Simulation summary

r²SCAN run on Cu2BeCl4 [I-42m, #121] finished: volume = 20.0 Å^3/atom
r²SCAN run on PtAl35N36 [P3m1, #156] finished: formation enthalpy = -1.52 eV/atom